Computed values

Si–N bond cleavage in the silicon nitride cluster model Si(NHSiH3)2F-NHSiH3 by HF with HCl in aqueous solution, 1 M pre-complexed etchant, +3 explicit H2O, associative route by PBE0-D3(BJ)/SMD//B3LYP-D4 (remark: this method missed its lab check; ωB97M-V's Si-N barriers are far below those from measured etch rates) -> Gibbs energy barrier at 25 °C (largest rise from the reactants or any minimum reached first) 42.6 kJ/mol, log10 of the Eyring rate per bond in s⁻¹ (25 °C, 1 mol/L of preassociated etchant) 5.3
a-Si:H with 10 at.% H (H12Si108 model), one HCl molecule, at the minimum-energy site of one simulation cell, centre 2.2 Å from the closest atom of the guest-free glass, closest contact H···H = 2.34 Å by r²SCAN+rVV10 (remark: not checked against measurements; a learned potential made the glass; for the intact gas, which may also react with the glass) -> solution energy (from the free gas, negative if bound) 0.03 eV, zero-point correction to the solution energy 0.03 eV
4H-SiC(0001) with one Si–OH bond at every outermost Si atom, band of the rock of CH3 bonded to Si (mixed with the antisymmetric Si-C stretch of CH3 bonded to Si; the 2nd highest in wavenumber of 3 such; 2 modes per cell) at the reacting site after the step O-H* + SiMe3(NMe2) → O-SiMe3* + HNMe2, 1.0 nm² surface cell by r²SCAN+rVV10 (remark: an idealized termination; the product may have lower forms) -> harmonic wavenumber of the band's lowest mode 766 cm-1, harmonic wavenumber of the band's highest mode 779 cm-1
atomic H adsorbed on Si0.5Ge0.5(100)-(2×1), with one Cl on each dimer atom, surface coverage 0.82 /nm² by ωB97M-V//r²SCAN+rVV10 (remark: not checked against measurements; one random arrangement of the alloy; a bond of the surface opens) -> adsorption energy (negative if bound) -1.56 eV, adsorption energy (against half a free H2 molecule) 0.80 eV